Calculated properties

Formula	Symmetry	System	Method	Remark	Result
ZrNi4Ag	F-43m	Cu substituting for Ag, 1 in 4	AM05	doubtful: it includes the strain energy of another functional's geometry	substitution energy -0.01 eV
Pd6Zn2B	-	(111)-oriented slab, about 9 Å thick (on the ordered crystal's own axes), with Pt for the outermost Pd	rVV10	-	theoretical band gap 0.00 eV
NbSi	P213	substitutional Ta impurity at the Nb site, 1 in 16	vdW-DF3-opt2	-	density of states within about 0.4 eV of the Fermi level 0.510 states/eV per atom
AlB2-type hafnium diboride	-	substitutional Zr impurity at the Hf site, 1 in 8	PBEsol	-	density of states within about 0.4 eV of the Fermi level 0.098 states/eV per atom
LaNi6Si4	P-6m2	neutral H interstitial, 33-atom cell, from the pure elements	MACE-MPA-0 (machine-learned potential)	-	defect formation energy 0.43 eV
Co2GaSn3	Fmm2	-	r2SCAN	-	mean distance from Ga to its 15 nearest neighbours 3.078 Å
ZrCu3(0001) surface	P63/mmc	8.4 Å film	r²SCAN+SOC	doubtful: it includes the strain energy of another functional's geometry	surface energy 1.86 J/m²
V2WSiGe5	P1	-	r2SCAN	-	density of states within about 0.4 eV of the Fermi level 0.423 states/eV per atom; energy of mixing from V2WSi6 and V2WGe6 in the C222 structure 17.62 meV/atom
TaCo4Ag	F-43m	neutral O interstitial, 24-atom cell	N12	-	density of states within about 0.4 eV of the Fermi level 1.300 states/eV per atom; spin polarisation near the Fermi level -35.06 %; net spin moment of the cell 9.2 μB; largest spin moment on one atom 0.794 μB
Pb6S5Te	P2/m	-	r²SCAN+rVV10	-	volume 27.5 Å³ per atom
RuCoGa2	Fm-3m	(110) surface, 10.3 Å film	LDA	-	density of states within about 0.2 eV of the Fermi level 0.923 states/eV per atom
AgInSbS4	Imma	-	HSE06	-	energy of formation -0.34 eV per atom